Calculated properties

1. monoclinic RhPtZn (Pm): r2SCAN mean interband ε2 from 800 to 2500 nm 54
2. orthorhombic SrCaCuGe2Si (Fmmm): r2SCAN mean interband ε2 from 800 to 2500 nm 13
3. PtBe12 (I4/mmm): r2SCAN mean interband ε2 from 800 to 2500 nm 23
4. monoclinic CoNbTe2 (P21/c): r2SCAN+rVV10 mean interband ε2 from 800 to 2500 nm 19
5. tetragonal Pt4Cu15Au (P4/mmm): r2SCAN mean interband ε2 from 800 to 2500 nm 32
6. TmCr2Si2 (I4/mmm): r2SCAN mean interband ε2 from 800 to 2500 nm 20
7. SrMgIn3 (I-4m2): r2SCAN mean interband ε2 from 800 to 2500 nm 22
8. Rh2SiAs (Pmn21): r2SCAN mean interband ε2 from 800 to 2500 nm 8.8
9. trigonal InIr2Te3 (P-3m1): r2SCAN+rVV10 mean interband ε2 from 800 to 2500 nm 32
10. orthorhombic NbCu3 (Pmmn): r2SCAN mean interband ε2 from 800 to 2500 nm 34
11. monoclinic SrAlSn2 (P21/m): r2SCAN mean interband ε2 from 800 to 2500 nm 13
12. trigonal HfZrS (P3m1): r2SCAN mean interband ε2 from 800 to 2500 nm 28
13. ScZr (C2/m): r2SCAN mean interband ε2 from 800 to 2500 nm 35
14. hexagonal Mg2Zr2GaAl (P-6m2): r2SCAN mean interband ε2 from 800 to 2500 nm 29
15. rhombohedral PtAu (R-3m): r2SCAN mean interband ε2 from 800 to 2500 nm 52
16. Zr3NbRu4 (Pmmm): r2SCAN mean interband ε2 from 800 to 2500 nm 37